Calculated properties

formula  space group  theory  result
Ti2NiCu  Pmm2  r²SCAN  RMS Fermi velocity v_F,rms 2.68 10⁵ m/s
orthorhombic LiRuPdGe  Pnma, no. 62  r²SCAN  RMS Fermi velocity v_F,rms 5.64 10⁵ m/s; maximum-to-minimum plasma frequency ratio 1.17
CaCuI  P-3m1  r²SCAN  RMS Fermi velocity v_F,rms 6.34 10⁵ m/s; r2SCAN plasma frequency anisotropy ω_p,max − ω_p,min 2.48 eV
monoclinic Y2TaN3  C2/m, no. 12  r²SCAN  RMS Fermi velocity v_F,rms 6.38 10⁵ m/s
trigonal CuTiTe2  P3m1, no. 156  r²SCAN  RMS Fermi velocity v_F,rms 1.47 10⁵ m/s; intermediate-to-minimum plasma frequency ratio 1.7
orthorhombic ScPtAl  Pnma, no. 62  r²SCAN  RMS Fermi velocity v_F,rms 4.62 10⁵ m/s
cubic Cu2TiAl  Fm-3m, no. 225  r²SCAN  RMS Fermi velocity v_F,rms 5.53 10⁵ m/s
tetragonal TiNi2Si2  I4/mmm, no. 139  r²SCAN  RMS Fermi velocity v_F,rms 3.69 10⁵ m/s
tetragonal Nb2MoO3  P4/mmm, no. 123  r²SCAN  RMS Fermi velocity v_F,rms 5.45 10⁵ m/s
tetragonal RbMnTe2  I-4m2, no. 119  r²SCAN  RMS Fermi velocity v_F,rms 4.11 10⁵ m/s; majority-minus-minority spin difference in the squared Drude plasma frequency Δ(ω_p²) 4.8 eV²
tetragonal Nb4NiSn2Si  I4/mcm, no. 140  r²SCAN  RMS Fermi velocity v_F,rms 2.36 10⁵ m/s
orthorhombic ZrFeCo  Imma, no. 74  r²SCAN  RMS Fermi velocity v_F,rms 3.06 10⁵ m/s; majority-minus-minority spin difference in the squared Drude plasma frequency Δ(ω_p²) 3.3 eV²
ZrB12  Fm-3m  r²SCAN  RMS Fermi velocity v_F,rms 11.88 10⁵ m/s
tetragonal Hf2FeH2  I4/mmm, no. 139  r²SCAN  RMS Fermi velocity v_F,rms 4.17 10⁵ m/s
trigonal Ta2Re  P-3m1, no. 164  r²SCAN  RMS Fermi velocity v_F,rms 7.44 10⁵ m/s
zinc-blende silver(II) oxide  -  r²SCAN  RMS Fermi velocity v_F,rms 3.46 10⁵ m/s